formula & system & theory & remark & net s spin on the atom (in its PAW sphere) [electrons] & net p spin on the atom (in its PAW sphere) [electrons] & net d spin on the atom (in its PAW sphere) [electrons] \\
\hline
amorphous InGaZnO$_4$ & In atom (neighbours O at 2.13, 2.13, 2.18, 2.21 and 2.21 Å; H at 2.44 Å; nearest metal Zn at 3.13 Å; 1.96 Å from the defect) at an O vacancy holding one H (charge 0; as H on metal; the missing O was bonded to 3 In and 1 Ga; nearest metals Ga at 1.7 Å, In at 2.0 Å, In at 2.3 Å, In at 2.5 Å and Ga at 3.4 Å) & LAK on r²SCAN geometries & a learned potential made the glass; this form is never the stable one in HSE06 & 0.009 & 0.005 & 0.001 \\
amorphous Ga2O3 & Ga atom (neighbours O at 1.86, 1.88, 1.91, 1.99 and 2.06 Å; nearest metal Ga at 2.95 Å; 4.65 Å from the defect) at an O vacancy (charge +1; the missing O was bonded to 3 Ga; nearest metals Ga at 1.7 Å, Ga at 2.0 Å, Ga at 2.3 Å, Ga at 3.3 Å and Ga at 3.3 Å) & r2SCAN & a learned potential made the glass; this form is never the stable one in HSE06 & 0.003 & 0.003 & 0.001 \\
amorphous In-Ga-Zn oxide (In:Ga:Zn = 1:2:1) & In atom (neighbours O at 2.07, 2.14, 2.14, 2.21 and 2.31 Å; nearest metal Ga at 2.96 Å; 5.26 Å from the defect) at an O vacancy (charge +1; the missing O was bonded to 1 In, 2 Ga and 1 Zn; nearest metals Ga at 1.8 Å, In at 1.9 Å, Ga at 2.1 Å, Zn at 2.5 Å and Zn at 3.5 Å) & LAK on r²SCAN geometries & a learned potential made the glass; this form is never the stable one in HSE06 & 0.004 & 0.002 & 0.001 \\